Task: estimate the r2SCAN result for MnFe$_2$ZnN (P4/mmm, No. 123) (+2% (110) biaxial strain).
Answer: magnetic moment 1.64 μB per atom